First-principles data

According to rev-vdW-DF2, RuCl2(CO)2 on the mixed aluminum/ruthenium-terminated RuAl (110) surface has a d_Ru–C of the adsorbed species of 2.02 Å, a d_C–O of the adsorbed species of 1.24 Å and a d_Ru–Cl of the adsorbed species of 2.60 Å.